Computed values

Formula	Symmetry	System	Method	Surface energy [J/m²]
trigonal ZrNbCAs (11-20) surface	P-3m1	5.0 Å film	r2SCAN	2.2